HSE06 on r²SCAN geometries gives an O atom (bonded to 4 In; 2.82 Å from the defect) at interstitial H (charge +1; as a hydroxyl; nearest metals In at 2.5 Å, In at 2.6 Å, In at 2.7 Å, In at 2.9 Å and In at 3.0 Å) in amorphous InZnO_x (In/Zn = 5/1) (remark: such values missed their lab check; a learned potential made the glass) a quadrupole coupling C_Q of ¹⁷O of 3.77 MHz.

r²SCAN+rVV10 predicts that an N atom (in C8H19HfN2; bonded to 2 C and Hf; accepting an H bond from O) of the adsorbed product of the step O-Hf(NEt2)3* → O-Hf(NEt2)(NEtCHMe)* + HNEt2 (earlier: Hf(NEt2)4 binds at O-H and loses NEt2 as HNEt2) on α-cristobalite SiO2(101) with 4.9 single silanols per nm² (coverage 0.61 per nm²) (remark: the product may have lower forms) has a bond length N-C of 1.48 Å, a bond length N-Hf of 2.12 Å, a hydrogen-bond length from H to its acceptor (accepted from O) of 1.57 Å and a height above the adsorbate-free surface's top heavy atom of 1.7 Å.

r²SCAN+rVV10 predicts that a C atom (in a molecule with no bond to the surface; bonded to O and 2 C; one of 2 alike) of intact adsorbed hexafluoroacetylacetone (enol) on hydroxylated α-Al2O3(0001), with 15.3 bridging OH per nm² (coverage 0.73 per nm²) (remark: at best metastable, as a reacted form is lower) has a bond length C-O of 1.24 Å, a shortest bond length C-C of 1.42 Å, a longest bond length C-C of 1.54 Å and a height above the adsorbate-free surface's top heavy atom of 2.9 Å.

PBE0-D3(BJ)//ωB97X-D3(BJ) gives the dissociative attachment of a free electron to ClO2F (gas phase, products ClO2⁻ and F) (remark: not checked against measurements) a thermochemical threshold energy at 0 K of 0.12 eV.

DD-RSH-CAM gives the Na_i defect in 4H-SiC (space group P6_3mc) a distance from the Na atom to its nearest neighbour, C (charge +1) of 2.08 Å.

HSE06 on r²SCAN+rVV10 geometries predicts that polar o-Hf0.5Zr0.5O2 co-doped with cation-site Nb (6.25%) and anion-site N (3.12%) (stress-free, one quasi-random Hf15Zr15Nb2O62N2 cell, uniform polarization reversal with oxygen crossing the cation planes, through Pbcm) (remark: not checked against measurements) has a switching barrier of 174.9 meV per formula unit.

DFT-HSE06 predicts that the O-site Cl dopant in low-density a-InGaZnO4 (5.53 g/cc) (at an O site originally bonded to Ga at 1.81 Å, Ga at 1.90 Å, In at 2.14 Å, Fermi level at the conduction band minimum, against ½Cl2 and ½O2) (remark: a learned potential made the glass; not checked against measurements; one site in one model) has a formation energy (charge +1) of 1.63 eV.

DFT-r2SCAN gives a primary Mg recoil in MgO (space group Fm-3m) (bonded to 6 O, 184-atom cell at 0 K, kicked along [0.39 -0.47 -1], 32° from pointing at a bonded neighbour, on a line that passes 1.1 Å from the O atom 1.8 Å ahead, one trajectory after a recoil of 61.6 eV) (remark: not checked against measurements) a potential energy over the perfect crystal's (at the trajectory's highest frame) of 44.43 eV.